compound, space group, case, method, calculated minimum direct band gap [eV]
AcBr2I, #63, "uniaxial ε_[010] = +3%, ε⊥ = 0", hybrid DFT (HSE06), 3.978